We ran rev-vdW-DF2 on splitting of CH3N(C)CH2CO* into co-products CH3N(C)CH2* and CO* on the (111) face of nickel (remark: not checked against measurements) and found that its reaction energy for separately adsorbed reactants and products is -0.40 eV.
When Hf0.5Zr0.5O2 with the monoclinic P21/c structure, Sr acceptors on 6.25% of the cation sublattice, O-site vacancies (3.12%) providing charge compensation (clamped to the polar phase's (111) plane at 0% biaxial strain, in its own lowest orientation, one quasi-random Hf15Zr15Sr2O62 cell) is calculated with r²SCAN+rVV10 (remark: the monoclinic phase is strongly distorted), the effective coordination number of Sr is 6.0, the average bond length l_av of Sr is 2.430 Å, the effective coordination number of Hf is 6.1, the average bond length l_av of Hf is 2.108 Å, the effective coordination number of Zr is 6.1 and the average bond length l_av of Zr is 2.129 Å.
We ran optB88-vdW//rev-vdW-DF2 on the reaction Al(N(CH3)2)2(iPr-amd)* → Al(N(CH3)2)2* + iPr-amd* on Al-terminated θ-CuAl2(001) (iPr-amd: N,N'-diisopropylacetamidinate) (remark: the same calculation in rev-vdW-DF2 missed its lab check; the surface itself rearranges; a much lower path may exist; DFT didn't follow the whole path) and found that its E_TS − E_IS, with the adsorbed reactant as initial state is 2.16 eV and its E_TS − E(gas-phase reactant) is -0.19 eV.
When Ge at the Y position (GeY) in orthorhombic YF3 is calculated with r²SCAN with HSE06 band edges (remark: the host's gap may be too narrow; this method missed its lab check), the (+/-) thermodynamic transition level above the valence band edge is 4.36 eV, the (+/-) thermodynamic transition level below the conduction band edge is 5.89 eV, the (-/2-) thermodynamic transition level above the valence band edge is 8.62 eV and the (-/2-) thermodynamic transition level below the conduction band edge is 1.63 eV.
When a Ga atom (bonded to 5 O; 2.96 Å from the defect) at interstitial H (charge +1; as a hydroxyl; nearest metals Ga at 2.4 Å, Ga at 2.4 Å, Ga at 2.7 Å, Ga at 2.8 Å and Ga at 3.0 Å) in amorphous In-Ga oxide (In:Ga = 1:2) is calculated with r2SCAN (remark: not checked against measurements; a learned potential made the glass; includes a lasting rearrangement of the glass; without the cell's charged background, about 0.2 eV higher per unit of positive charge; with the core hole its sign may differ), the Ga 1s binding energy shift in the initial-state approximation, relative to the Ga mean in the pristine film is -0.02 eV and the initial-state contribution to the Ga 1s binding energy shift, referenced to the same atom with no defect present is 0.05 eV.
We ran HSE06 on r²SCAN+rVV10 geometries on a free-standing (001) film of 6 cation layers cut from monoclinic (P21/c) Hf0.5Zr0.5O2 (Hf and Zr in alternate planes, with 2 NH3 taken up on each face per 27 Å² cell) (remark: not checked against measurements; the lowest empty level may be a vacuum state; sensitive to the arrangement of H; the k-mesh can miss a band edge) and found that its electron affinity (E_vac − E_C), higher-E_vac face is 0.84 eV, its EA (lower-vacuum-level face) is 0.66 eV and its theoretical E_g (counting any surface states) is 4.19 eV.
We ran r²SCAN ΔSCF on HSE06 geometries on an O atom (bonded to 3 Al at 1.78 to 1.88 Å; 5.8 Å into the amorphous Al2O3 from the interface) in a stack of amorphous Al2O3 layer on the ZnO(11-20) substrate (remark: atoms' shifts narrowly missed their lab check; one small model of the interface; includes this model's interface dipole) and found that its O 1s CLS vs. mean BE inside ZnO is 0.52 eV.
When gaseous B(NH2)3 (name: triaminoborane) is calculated with binary-encounter-Bethe (BEB) theory on Hartree-Fock orbitals with an ωB97M-V threshold (remark: not checked against measurements), the maximum total electron ionization cross section σ_max is 9.76 Å² and the electron kinetic energy at the ionisation cross-section peak (E_peak) is 78 eV.